Calculated properties

formula  symmetry  system  method  remark  result  observed
As3Ga6PSb2  P1  -  r2SCAN meta-GGA  -  formation enthalpy -0.37 eV atom⁻¹  -
CuRhSi2Zr  I-4m2  neutral Zr-on-Rh antisite, supercell size: 25 atoms  HSE06 hybrid DFT  -  electronic DOS in a window of about ±0.4 eV centered on the Fermi energy 0.348 states/eV per atom  -
Ag3Ba4CuSb4Sr4  P-43m  -  DFT (PBEsol)  -  formation enthalpy -0.65 eV atom⁻¹  -
Ba2MgSr  P4mm  (110) face, thickness t = 12.0 Å  DFT (PBEsol)  -  E_surf 0.40 J m-2  -
Hf5NbRu6  Immm  (001) face, thickness t = 6.8 Å  HSE06 hybrid DFT  doubtful: it includes the strain energy of another functional's geometry  E_surf 2.48 J m-2  -
CuTa2O6  P-1  (001) surface, 17.8 Å film  rMS-RPBEl  not the ground state  net spin moment 0.11 Bohr magnetons per atom  -
full-Heusler Co2GeMn  -  Sn substituting for Ge, site fraction 1/8  r2SCAN meta-GGA  -  electronic DOS in a window of about ±0.4 eV centered on the Fermi energy 0.402 states/eV per atom; near-EF spin polarization 49.52 %; cell spin magnetic moment 40.3 Bohr magnetons; maximum site-projected spin moment 3.301 Bohr magnetons  -
AlCoIrPt  P4mm  (110) face, thickness t = 7.8 Å  HSE06 hybrid DFT  -  WF 4.78 eV  -
CsCuF3  P4/mbm  (100) face, thickness t = 9.7 Å  DFT-LDA  -  computed band-gap energy 0.00 eV  -
AlCoRu  F-43m  neutral Ru-on-Al antisite, 24-site supercell, all Δμ = 0 relative to the elemental phases  r2SCAN+rVV10  doubtful: it includes the strain energy of another functional's geometry  E_form 1.69 eV  -
Al4EuIrSi2  P4/mmm  Rh substituting for Ir, site fraction 1/4  HSE06 hybrid DFT  -  electronic DOS in a window of about ±0.4 eV centered on the Fermi energy 0.202 states/eV per atom; near-EF spin polarization 6.22 %; cell spin magnetic moment 27.78 Bohr magnetons; maximum site-projected spin moment 6.922 Bohr magnetons  -
Cd8S4SeTe3  P1  neutral Cd vacancy (site 3 of 8), 32-atom cell  DFT-LDA  -  computed E_LUMO − E_HOMO 0.000 eV  -
Cs4O5Sb2  Cm  neutral Cs monovacancy (site 4 of 4), supercell size: 44 atoms  DFT (PBEsol)  -  average outward displacement of the defect's nearest neighbors 0.178 angstrom; max. displacement of host atoms 0.395 angstrom  -
AgCa4Pd  P4/mcc  -  HSE06 hybrid DFT  doubtful: it includes the strain energy of another functional's geometry  formation enthalpy -0.38 eV atom⁻¹  -
CuOSeY  P4/nmm  Zn substituting for Cu, site fraction 1/8  HSE06 hybrid DFT  -  computed largest Eg near the Fermi energy 1.857 eV; computed E_LUMO − E_HOMO 0.000 eV  undoped CuOSeY (tetragonal, P4/nmm): optical gap = 2.58 eV (powder, direct, diffuse reflection)
Ag3Au  C2/m  -  HSE06 hybrid DFT  -  computed band-gap energy 0.00 eV  -
Au7AgIn2Sb2  I4/mmm  Pb substituting for Sb, 1 in 4  r2SCAN meta-GGA  -  electronic DOS in a window of about ±0.4 eV centered on the Fermi energy 0.405 states/eV per atom  -
Co2FeNiSe6  R3  Zn substituting for Co (site 1 of 2), site fraction 1/6  DFT (PBEsol)  -  lattice parameter a 6.100 angstrom; unit-cell parameter c 15.30 angstrom; average bond length at the dopant site (6 nearest neighbors) 2.579 angstrom; ΔV_atom/V_atom 2.271 %  -
AuGaZn4  P4/mmm  (110) face, thickness t = 9.7 Å  HSE06 hybrid DFT  doubtful  electronic DOS in a window of about ±0.2 eV centered on the Fermi energy 0.232 states/eV per atom  -
SnZr2  P63/mmc  -  DFT (PBEsol)  doubtful  electronic DOS in a window of about ±0.2 eV centered on the Fermi energy 0.392 states/eV per atom  -
La2Sn2Sr  P4/mbm  -  HSE06 hybrid DFT  -  electronic DOS in a window of about ±0.4 eV centered on the Fermi energy 0.548 states/eV per atom  -
CoNi6RuSi8  Pm  Al substituting for Si (site 7 of 8), site fraction 1/16  HSE06 hybrid DFT  -  substitution energy 0.06 eV  -
Nb2Ti  I4/mmm  Hf substituting for Ti, site fraction 1/9  HSE06 hybrid DFT  -  substitution energy 0.00 eV  -
Be2SSe4Zn3  I-4m2  -  DFT (PBEsol)  -  bulk modulus B 73 GPa  -